Computed values

wurtzite GaN [P63mc], Sc on Ga's site next to Zn on Ga's site, charge 0, spin 1/2, about Cs symmetry, nucleus: Ga with 4 N at 1.91 to 1.95 Å, 3.82 Å from the atom with the most spin, mean of 2 alike | PBEsol on HSE06 geometries | e²qQ/h for ⁶⁹Ga: -6.76 MHz | integrated spin magnetization in the atom's Voronoi volume: 0.000 electrons
corundum (Al2O3), vacancy-yttrium pair (Vac_O–Y_Al), charge -1, spin 1/2, about C1 symmetry, nucleus: Al with 5 O at 1.88 to 2.07 Å, 2.87 Å from the atom with the most spin | PBEsol on HSE06 geometries (remark: the isotropic part lacks core polarization) | isotropic component of the aluminum-27 hyperfine interaction: 407 MHz | ²⁷Al anisotropic hyperfine constant b (A∥ = a + 2b): 13.3 MHz
2H-MoS2 [P63/mmc], interstitial Fe | HSE06 (remark: a lower state may be missing; this method missed its lab check on levels) | zero-phonon transition energy for electron capture by the q = +2 defect: 0.89 eV | PL peak position for radiative electron capture by the +2 charge state: 0.80 eV
InGaZnO4 (R3m) with Ge on 11.1% of the Zn sites (1.4×10²¹ cm⁻³), crystal with Ga and Zn in separate layers, periodic array of neutral dopants, at the undoped r2SCAN lattice, site symmetry m, no spin-orbit coupling | TASK on r2SCAN geometries (remark: the same calculation in HSE06 missed its lab check) | electron optical mass parallel to c for the rigid-band host at equal carrier concentration: 1.08 m_e | Drude effective mass transverse to the c axis of the dopant-free host with the same number of electrons in rigid bands: 0.531 m_e
Al substituting for Mo at the coincidence interface of tetragonal MoSi2(110) with Ti-terminated TiN(111), 0.71 nm² of interface per solute atom, surface cell ratio 4:9, relative rotation 0.1°, residual TiN strain 0.9% / 0.6% | r2SCAN (remark: not checked against measurements; an idealized interface, with no sites tried inside the TiN; the conductor would break within itself first) | free-surface segregation energy (substitutional, bulk MoSi2 reference, solute on the MoSi2 fracture face, negative = binding): -3.14 eV
4H-SiC [P63mc, hexagonal], hydrogen-titanium pair (H_i–Ti_Si), 4H polytype, charge 0, spin 1/2, on the quasi-cubic site of Si, about Cs symmetry, nucleus: Si with 4 C at 1.83 to 1.90 Å, 3.16 Å from the atom with the most spin, mean of 2 alike | PBEsol on HSE06 geometries (remark: this charge is never the stable one) | integrated spin magnetization in the atom's Voronoi volume: 0.005 electrons
beta-Ga2O3 [C2/m, monoclinic], germanium-iron pair (Ge_Ga–Fe_Ga), most favourable atomic arrangement for each defect charge | HSE06 (remark: the pair may not be bound; not checked against measurements) | trap level Et − Ev (2+/+): 0.37 eV | d(ET − EV)/dp, +2/+1 level: 15 meV/GPa | pressure coefficient of the (+2/+1) transition level relative to the conduction band, as depth below the CBM: 31 meV/GPa
reaction Si3H8* → SiH3SiHSiH3* + H* on Si-terminated CoSi2(111) precovered with 2.7 Me-amd per nm², 1.49 nm² cell, Me-amd: N,N'-dimethylacetamidinate | rev-vdW-DF2 (remark: this method missed its lab check on clean surfaces' barriers; the layer has a lower arrangement that the search missed; the surface itself rearranges; the layer rearranges into a higher form than its reference, and a lower one may exist) | energy barrier for the surface reaction from the adsorbed initial state: 0.69 eV | transition-state energy relative to the gas-phase reactant: 0.19 eV
H-covered Ge(001)-2×1, reaction SiH2Cl2(g) + H* → SiHCl2* + H2(g) (exchange with a surface group; the two bonds swap partners) at a surface Sn atom next to Ge, 2.56 nm² cell | RPBE//r2SCAN+rVV10 (remark: not checked against measurements; a lower path may exist) | activation barrier from the adsorbed state: 2.07 eV | transition state energy with respect to the isolated reactants: 2.32 eV | backward barrier from the adsorbed products: 2.33 eV | overall barrier height, largest energy difference between any state and a later, higher one, counting desorption: 2.32 eV
gas-phase reaction MoOCl2F2 + HF → MoOClF3 + HCl | PW6B95-D3(BJ)//ωB97X-D3(BJ) (remark: the same calculation in ωB97M-V missed its lab check on activation energies) | 298 K activation enthalpy for the singlet channel measured from the separated-reactant asymptote: 27.5 kJ/mol
HCO on acac-precovered Ru(0001) (2.5 acac/nm²), 1.59 nm² cell, acac: acetylacetonate | r2SCAN+rVV10//rev-vdW-DF2 (remark: the same calculation in rev-vdW-DF2 missed its lab check on clean surfaces; an adsorbed state may be short-lived) | energy of formation from CH4(g), H2O(g) and H2(g): 1.32 eV
protonolysis reaction ZrCl4 + CH3CH(CH3)OH → Zr(CH3CH(CH3)O)Cl3 + HCl in the gas phase | ωB97X-D3(BJ) | length of the reacting Zr–Cl bond in the first reactant: 2.31 Å | Mayer bond order of the reacting Zr-Cl bond in the first reactant: 1.12 | q_Hirshfeld(Zr) in the first reactant: 0.63 e | second reactant's reacting H–O bond length: 0.96 Å | Mayer's bond order for the reacting hydrogen-oxygen bond in the second-listed reactant: 0.98
near-interface Ga vacancy in a pseudomorphic Al0.5Ga0.5N/GaN(0001) heterostructure, 4.1 Å into the Al0.5Ga0.5N from interface 1, the Ga face, (0001), of GaN against Al0.5Ga0.5N, at a site bonded to 4 N, Fermi level at the VBM of GaN, against α-Ga | r2SCAN (remark: one site in one model; not checked against measurements) | E_form(q = 0): 7.42 eV | E_form(q = -1): 8.32 eV | E_form(q = -2): 9.64 eV | E_form(q = -3): 11.29 eV
ZrSi2 [Cmcm], Be migration by the vacancy mechanism, on Si's site, paired with a vacancy of Si, axes c < a < b | r2SCAN | net atomic charge of Be from Bader analysis, lowest-energy state: 0.75 e | magnetic moment of the beryllium atom in the minimum-energy configuration: 0 μB | ΔV_rel (ground state): -8.6 Å3 | d_min(Be-Si) in the lowest-energy configuration: 2.20 Å | d_min(Be-Zr) in the lowest-energy configuration: 2.74 Å
Mo2C [Pbcn], Si on Mo's site | optB86b-vdW on r2SCAN geometries (remark: not checked against measurements) | defect formation energy of dissolved Si, chemical potentials fixed by bulk Si and bulk Mo: 1.90 eV
Ni segregated to the coincidence interface between Rh(111) and TiN(001), 1.00 nm² of interface per solute atom, surface cell ratio 16:11, relative rotation 4.3°, residual TiN strain 2.4% / -0.8% | r2SCAN (remark: not checked against measurements; an idealized interface, with no sites tried inside the TiN; the host has moments that may be an artifact) | free-surface segregation energy of a solute from a substitutional site in bulk Rh to the Rh fracture surface (negative if bound): -0.19 eV
Al2O3 on 4H-SiC(0001), O vacancy (charge 0; 1.8 Å into the amorphous Al2O3 from the interface at the C face (000-1) of 4H-SiC; nearest its centre are Al at 1.5 Å, Al at 1.8 Å and Al at 1.9 Å) in a stack | PBEsol on HSE06 geometries (remark: atoms' shifts narrowly missed their lab check; one small model of the interface) | defect-induced Al 2p core-level binding-energy shift without final-state effects, for an individual atom 1.5 Å from the defect centre: -0.09 eV | defect-induced Al 2p core-level binding-energy shift without final-state effects, for an individual atom 1.8 Å from the defect centre: -0.15 eV | defect-induced Al 2p core-level binding-energy shift without final-state effects, for an individual atom 1.9 Å from the defect centre: 0.21 eV | defect-induced O 1s core-level binding-energy shift without final-state effects, for an individual atom 2.4 Å from the defect centre: 0.36 eV | defect-induced O 1s core-level binding-energy shift without final-state effects, for an individual atom 2.5 Å from the defect centre: 0.04 eV | defect-induced O 1s core-level binding-energy shift without final-state effects, for an individual atom 2.6 Å from the defect centre: 0.07 eV
As2Se3 in the amorphous state, reaction As-Se + H2 → As-H + H-Se of one molecule with one As-Se bond, one scissile bond of 2.44 Å selected for a low-lying transition state, with 3 Se around the target As and 2 As around the leaving Se, whose other bond is at 84° to it | r2SCAN+rVV10 (remark: a learned potential made the glass) | ZPE correction to the energy of the reactant complex (relative to the isolated molecule and pristine glass): 0.09 eV | ZPVE contribution to the reaction energy ΔEr (w.r.t. the gas-phase reactant and guest-free glass): 0.13 eV
amorphous 2:3:1 indium-gallium-zinc oxide, O atom (bonded to 1 In, 1 Ga and 2 Zn; 2.96 Å from the defect) at an O vacancy holding one H (charge +1; as H on metal; the missing O was bonded to 2 Ga and 1 Zn; nearest metals Ga at 1.7 Å, Ga at 1.7 Å, Zn at 2.6 Å, Ga at 3.5 Å and Zn at 3.5 Å) | r2SCAN (remark: such values missed their lab check; a learned potential made the glass; includes a lasting rearrangement of the glass; the sign means little, as η is near 1) | ¹⁷O quadrupolar coupling constant C_Q: -3.06 MHz | ηQ: 0.95
gaseous AgCl(PMe3), name: chloro(trimethylphosphine)silver | binary-encounter-Bethe (BEB) theory on G0W0 levels//ωB97X-D3(BJ) (remark: not checked against measurements) | electron-impact ionization rate constant (Maxwellian EEDF, Te = 2 eV): 8.3e-16 m³/s | electron-impact ionization rate constant (Maxwellian EEDF, Te = 3 eV): 5.9e-15 m³/s | electron-impact ionization rate constant (Maxwellian EEDF, Te = 5 eV): 3.5e-14 m³/s | electron-impact ionization rate constant (Maxwellian EEDF, Te = 10 eV): 1.7e-13 m³/s
subsurface interstitial O under the Al-terminated RuAl(100) surface, the most weakly bound atom of an adsorbed layer of 5.6 O atoms/nm² (4 per cell), with the others left on the surface, most stable site up to 2.15 Å deep | rev-vdW-DF2 (remark: metastable, as a structure with another adatom moved lies lower) | z(O) − z(top atoms of clean surface): -0.58 Å | r(O–nearest Al): 1.82 Å | r(O–nearest Ru): 1.96 Å | shortest distance from this oxygen atom to another oxygen atom of the layer: 2.33 Å | Bader net atomic charge Q(O): -1.36 e
monoclinic HfO2, vacancy-calcium pair (Vac_O–Ca_Hf), O site, CN = 3 (Hf), d_avg = 2.08 Å, M = 0 μB (q = 0), 1 μB (q = -1), metastable at q = -1 | HISS (remark: this method missed its lab check) | trap level Et − Ev (0/-): 5.01 eV | trap depth Ec − Et (0/-): 1.57 eV
H3O⁺-assisted cleavage of the Hf–N bond in Hf(OH)3-NHHf(OH)3 (a model cluster for the oxidized hafnium nitride surface) by HF in water, 3 extra explicit H2O, [preassociated etchant] = 1 M, via initial coordination of the entering group to the metal | PBE0-D3(BJ)/SMD//B3LYP-D4 (remark: this method missed its lab check; the metal has fewer neighbors than in many solids, so may react far more easily than its film; the metal may hold too few waters; ωB97M-V's barriers on metals are below measured ones; forms with a further bridge, which can be much lower, were left out) | log10 of the Eyring rate constant per bond (s⁻¹) at 25 °C and 1 M preassociated etchant: 1.5
reaction Ir(EtCp)(cod)* → Ir(cyclo[CCH2CH2CHCHCH2CH2CH])(EtCp)* + H* on Ir(111) precovered with 5.6 CO per nm², 1.61 nm² cell, cod: 1,5-cyclooctadiene | RPBE//rev-vdW-DF2 (remark: the barrier may be too high, as the path starts above the reactants' lowest state; any barrier to entering the layer is left out) | transition-state energy relative to the gas-phase reactant: 2.88 eV
V_O–S complex near the a-La2O3/a-SiO2 interface, a-La2O3 side of interface 1, d = 1.8 Å | HSE06 (remark: one site in one model; the defect moves or rebonds away from this site; includes a wider rearrangement of the stack; an unsure charge correction; its depth differs with its charge; this method missed its lab check) | (+2/0) charge transition level above the VBM of amorphous La2O3: 2.45 eV
β-Si3N4 [P63/m], C on Si's site next to a vacancy of N, on the N site with 3 Si neighbours at a mean 1.74 Å, net spin 1 μB at charge -2 and 0 μB at charge -3, in a metastable form at charge -2 | DD-r2SCAN (remark: it has rearranged away from the named sites; the same atoms are lower as another defect; such barriers missed their lab check, and real ones can be far lower) | classical barrier to electron trapping by the defect in charge state -2, from configuration-coordinate curves: 1.27 eV | Marcus-theory energy barrier to electron capture, initial charge -2: 0.34 eV | hole capture barrier from Marcus theory (initial charge state -3): 2.03 eV
wurtzite GaN co-doped with Mg (8.33% of cation sites) and Zr (8.33% of cation sites), -2% biaxially strained (0001) film, disorder represented by a single Ga40Mg4Zr4N48 SQS, concerted polarization flip through the flat-layered hexagonal structure | PBEsol (remark: not checked against measurements) | polarization switching barrier: 516.4 meV per formula unit | end-point energy difference of the switching path (final minus initial) at fixed dopant arrangement: 4.0 meV per formula unit | spontaneous polarization Ps (half the switched charge along c): 135.0 μC/cm2
gaseous WCl5(SMe2), name: pentachloro(dimethyl sulfide)tungsten | G0W0@ωB97X-D3(BJ)//ωB97X-D3(BJ) (remark: not checked against measurements) | negative of the energy of occupied level 13 relative to vacuum, counted from the highest, degenerate levels grouped: 14.2 eV | negative of the energy of occupied level 14 relative to vacuum, counted from the highest, degenerate levels grouped: 14.7 eV | negative of the energy of occupied level 15 relative to vacuum, counted from the highest, degenerate levels grouped: 15.4 eV | negative of the energy of occupied level 16 relative to vacuum, counted from the highest, degenerate levels grouped: 15.8 eV | negative of the energy of occupied level 17 relative to vacuum, counted from the highest, degenerate levels grouped: 16.5 eV | negative of the energy of occupied level 18 relative to vacuum, counted from the highest, degenerate levels grouped: 20.9 eV
reaction Al(acac)I* → Al(acac)* + I* on Al/Cu-terminated η2-CuAl(001) (axes b < c < a), acac: acetylacetonate | RPBE//rev-vdW-DF2 | energy barrier for the surface reaction from the adsorbed initial state: 0.66 eV
hydroxylated rutile SnO2(110), with 4.7 terminal OH and 4.7 bridging OH per nm², reaction O-H* + Sn(hmds)2 → O-Sn(hmds)* + SiMe3(NHSiMe3) (first ligand exchange; hmds = bis(trimethylsilyl)amido), 1.29 nm² cell | r2SCAN+rVV10 (remark: not checked against measurements; sensitive to the slab's thickness) | pre-reaction adsorption energy, negative when bound: -1.26 eV | reaction energy at the most stable site found, from separated reactants to separated products: -1.69 eV
the aqueous reaction H2O2 + Si(OH)3(SiH(SiH3)2) → H2O + Si(OH)3(OSiH(SiH3)2), undissociated molecules at 1 mol/L in pure water, no explicit solvent | DLPNO-CCSD(T)/CBS//B3LYP-D4 plus ωB97M-V/SMD solvation (remark: checked against only a few measurements) | Gibbs free energy of reaction at 25 °C: -529.1 kJ/mol
O_C + H near the 4H-SiC/SiO2 interface (polar faces), 4.2 Å from the SiO2/4H-SiC(0001) Si-face interface (interface 1), on the 4H-SiC side | r2SCAN (remark: one site in one model; the same calculation in HSE06 missed its lab check) | defect level (+1/0) above EV of 4H-SiC: 2.33 eV | defect level (0/-1) above EV of 4H-SiC: 2.51 eV